BEEF-vdW on rev-vdW-DF2 geometries predicts that an ordered monolayer of C6H6O (R-OH → RO* + ½ H2, R = phenyl) on bare (111)-oriented platinum surface (grafting density 3.75 molecules/nm², 1 per simulation cell) (remark: not checked against measurements) has a reaction energy per molecule relative to the uncoated surface and gas-phase molecules (negative = favorable) of 0.23 eV and a bare-surface work function Φ0 of 5.93 eV.

DFT-PBEsol gives the band of the O-C stretch of CH3 bonded to O (mixed with the bend of CH bonded to two C and Hf; 2 modes per cell) at the reacting site after the step O-H* + Hf(MeCp)2Me(OMe) → O-Hf(MeCp)2(OMe)* + CH4 on alpha-cristobalite SiO2 (101) surface carrying 4.9 × 10¹⁴ single silanols/cm² (A_cell = 1.6 nm²) (remark: such values missed their lab check in r2SCAN+rVV10; another conformer than in r2SCAN+rVV10; the product may have lower forms) an intensity-weighted mean harmonic frequency of 1057 cm⁻¹.

r2SCAN+rVV10 predicts that the band of the antisymmetric deformation of CH3 bonded to N (mixed with the umbrella of CH3 bonded to N; the higher in wavenumber of 2 such; 16 modes per cell) at the reacting site after the step Hf(NMe2)4 → Hf(NMe2)3* + NMe2* on Ru(0001), with a quarter layer of O in hcp hollows (2×2) (A_cell = 1.0 nm²) (remark: such values missed their lab check in r2SCAN+rVV10; the product may have lower forms) has an intensity-weighted mean harmonic frequency of 1481 cm⁻¹ and a harmonic frequency ω of the deuterated analog (D for H) of 1067 cm⁻¹.

r2SCAN+rVV10 on rescaled PBEsol geometries predicts that the solute Pb on the (110) surface of Mo (Im-3m) (unreconstructed, with the step along [1-11], on the vicinal (5 4 -1) surface with terraces 11.5 Å wide, one Pb per 8.1 Å of step, relative to Pb in place of a top-layer Mo atom in the terrace's middle) (remark: not checked against measurements) has a site energy of the solute embedded in the step edge in place of one molybdenum atom of -0.32 eV, an energy of the adatom site at the step, with the extra Mo atom at its bulk chemical potential of -0.28 eV and a site energy of the solute adsorbed on the terrace, with a bulk reservoir for the extra molybdenum atom of 0.45 eV.